DFT results

Ge(100)/NaInSe₂(10-14) interface by r2SCAN+rVV10 → ideal work of separation (W_sep) 0.77 J/m2, minimum distance across the interface d_min 2.58 angstrom, interface dipole 0.96 eV